Simulation summary

Q: What does Boltzmann equation in the hybrid HSE06, with Be's mass set to 65.4 give for ZnBeO2 (No. 122) (temperature: 300, mass of: Be, mass: 65.4)?
A: The mean lattice thermal conductivity at 300 K by the Boltzmann equation in HSE06, with one element's mass changed is 29.16 W/(m K), the lattice thermal conductivity in its best direction at 300 K by the Boltzmann equation in HSE06, with one element's mass changed is 30.96 W/(m K), the lattice thermal conductivity in its worst direction at 300 K by the Boltzmann equation in HSE06, with one element's mass changed is 25.55 W/(m K), the ratio of the best direction's lattice thermal conductivity to the worst's at 300 K by the Boltzmann equation in HSE06, with one element's mass changed is 1.21, the mean lattice thermal conductivity with one isotope of each element at 300 K by the Boltzmann equation in HSE06, with one element's mass changed is 30.36 W/(m K) and the mean width of the phonons, as a share of their frequency, at 300 K by the Boltzmann equation in HSE06, with one element's mass changed is 1.25 %.

Task: estimate the Boltzmann equation in the hybrid HSE06, with Ge's mass set to 28.1 result for SnGe2N2 (Cmc21) (temperature: 300, mass of: Ge, mass: 28.1).
Answer: mean lattice thermal conductivity at 300 K by the Boltzmann equation in HSE06, with one element's mass changed 28.59 W/(m K), lattice thermal conductivity in its best direction at 300 K by the Boltzmann equation in HSE06, with one element's mass changed 37.89 W/(m K), lattice thermal conductivity in its worst direction at 300 K by the Boltzmann equation in HSE06, with one element's mass changed 22.23 W/(m K), ratio of the best direction's lattice thermal conductivity to the worst's at 300 K by the Boltzmann equation in HSE06, with one element's mass changed 1.70, mean lattice thermal conductivity with one isotope of each element at 300 K by the Boltzmann equation in HSE06, with one element's mass changed 30.76 W/(m K) and mean width of the phonons, as a share of their frequency, at 300 K by the Boltzmann equation in HSE06, with one element's mass changed 0.50 %